DFT results

1. (1 0 0) ordered Hf<sub>0.5</sub>Zr<sub>0.5</sub>Si surface [P2<sub>1</sub>/m, no. 11], d<sub>slab</sub> = 15.9 Å: DFT-PBE average DOS within approximately ±0.2 eV of the Fermi level 0.462 states/eV per atom
2. (1 1 0) Nb<sub>2</sub>RuPt surface [P4/mmm, no. 123], d<sub>slab</sub> = 6.0 Å: DFT-PBEsol average DOS within approximately ±0.2 eV of the Fermi level 1.055 states/eV per atom
3. AuCu3Sn4 [P-3m1], (10-10) surface, 7.4 Å film: DFT-PBE average DOS within approximately ±0.2 eV of the Fermi level 0.553 states/eV per atom
4. FeCo3B2 [Fmm2], (110) surface, 3.6 Å film: DFT-PBE average DOS within approximately ±0.2 eV of the Fermi level 0.768 states/eV per atom, spin polarization near the Fermi level -53.54 %, largest local magnetic moment (spin contribution) 2.565 Bohr magnetons
5. (1 0 0) FeB-type TiSi surface [Pnma, no. 62], d<sub>slab</sub> = 13.1 Å: DFT-PBE average DOS within approximately ±0.2 eV of the Fermi level 0.556 states/eV per atom
6. (1 1 0) L10 NiPt surface [P4/mmm, no. 123], d<sub>slab</sub> = 15.4 Å: DFT-PBE average DOS within approximately ±0.2 eV of the Fermi level 1.534 states/eV per atom, spin polarization near the Fermi level -54.46 %, largest local magnetic moment (spin contribution) 0.802 Bohr magnetons
7. (0001) Zr<sub>3</sub>N<sub>2</sub> surface [R-3c, no. 167], d<sub>slab</sub> = 10.4 Å: revPBE average DOS within approximately ±0.2 eV of the Fermi level 0.739 states/eV per atom
8. MoFeAl6 [C2/m], (010) surface, 9.1 Å film: DFT (LDA) (remark: doubtful) average DOS within approximately ±0.2 eV of the Fermi level 0.642 states/eV per atom